{"formula": "(110)-oriented Ru2PtNiAl4 surface", "sg": "P4mm", "case": "film thickness 4.3 Å", "xc": "DFT (PBEsol)", "mean density of states in a window of roughly ±0.2 eV centred on EF [states/eV per atom]": 0.968}
{"formula": "NbRu4CuAl4", "sg": "Amm2", "case": "neutral Al on the Ru site (AlRu) (next to 4 Al, 4 Nb and 6 Ru), supercell size: 40 atoms", "xc": "HSEsol", "mean density of states in a window of roughly ±0.4 eV centred on EF [states/eV per atom]": 0.238}
{"formula": "Sc4Ag2ZnAl", "sg": "R-3m", "case": "neutral Al on the Sc site (AlSc) (8-fold site), 32-atom simulation cell, with respect to the elemental phases", "xc": "optPBE-vdW", "remark": "doubtful: it includes the strain energy of another functional's geometry", "defect formation enthalpy ΔHf [eV]": 0.45}
{"formula": "Ga2PSb", "sg": "I-42d", "case": "Ge substituting for P, 1 in 10", "xc": "r2SCAN+SOC", "remark": "doubtful: it includes the strain energy of another functional's geometry", "substitutional energy [eV]": 1.31}
{"formula": "(110)-oriented ordered Sn0.2Ge0.4Si0.4 surface", "sg": "C2/m", "case": "H-passivated thin film, t = 8.0 Å", "xc": "MACE-MPA-0 (machine-learned potential)", "γ (relative to bulk and molecular H2) [J m⁻²]": 0.257}
{"formula": "(001)-oriented La2PdIn2 surface", "sg": "C2/m", "case": "film thickness 11.3 Å", "xc": "r2SCAN meta-GGA", "average nearest-neighbour interatomic distance [Å]": 2.906, "vertical distance between the film's topmost and bottommost nuclei [Å]": 9.244, "minimum atomic pair distance r_min [Å]": 2.796}
{"formula": "GdCo2B2", "sg": "I4/mmm", "xc": "HSE06 hybrid DFT", "magnetization M [Bohr magnetons per atom]": 1.40, "lab value": "saturation moment per atom 1.4 μB (single crystal)"}
{"formula": "chalcopyrite AgGaSe2", "sg": "I-42d", "case": "substitutional Cd impurity at the Ga site (CdGa), 1-in-10 replacement", "xc": "mBEEF", "computed largest energy gap near the Fermi level [eV]": 0.872, "computed highest occupied to lowest unoccupied eigenvalue gap [eV]": 0.000, "lab value": "undoped AgGaSe2 (chalcopyrite, I-42d): band gap 1.8 eV (298 K)"}
{"formula": "Li2Ti2Pt2AlGa", "sg": "P4mm", "xc": "HSE06 hybrid DFT", "remark": "doubtful: it includes the strain energy of another functional's geometry", "energy relative to the composition-weighted average of LiTiPtGa and LiTiPtAl in their P4/nmm forms [meV per atom]": 1.762}
{"formula": "CaMnFeGe2", "sg": "I-4m2", "case": "neutral Ge on the Fe site (GeFe), supercell size: 25 atoms", "xc": "PBEsol+DMFT", "long-time d-shell moment in the paramagnet (maximum over sites) [μB]": 3.022, "max. instantaneous d moment [μB]": 3.295}
{"formula": "(010)-oriented Ti2VSi2Ge surface", "sg": "Cmmm", "case": "film thickness 4.3 Å", "xc": "HSE06 hybrid DFT", "workfunction [eV]": 3.70}
{"formula": "In4GaAs3N2", "sg": "C2/m", "xc": "r2SCAN meta-GGA", "mass density [g/cc]": 6.997, "average nearest-neighbour interatomic distance [Å]": 2.346, "lattice parameter a [Å]": 11.36, "b-axis lattice constant [Å]": 5.312, "lattice parameter c [Å]": 8.261, "interaxial angle β in the conventional cell [°]": 131.9}
{"formula": "Ba3In2Sb4", "sg": "C2/m", "xc": "DFT (PBEsol)", "ΔHf [eV atom⁻¹]": -0.76}
{"formula": "ordered Hf0.5Zr0.5O2", "sg": "I41md", "case": "neutral O vacancy (VO) (site 1 of 5), 24-atom simulation cell, with respect to the elemental phases", "xc": "DFT (PBEsol)", "defect formation enthalpy ΔHf [eV]": 5.99}
{"formula": "Heusler ScPd2In", "sg": "Fm-3m", "xc": "HSE06 hybrid DFT", "mean density of states in a window of roughly ±0.4 eV centred on EF [states/eV per atom]": 0.402}
{"formula": "B4PAs2Sb", "sg": "R3m", "case": "neutral B on the Sb site (BSb), 32-atom simulation cell, with respect to the elemental phases", "xc": "AM05", "remark": "doubtful: it includes the strain energy of another functional's geometry", "defect formation enthalpy ΔHf [eV]": 1.06}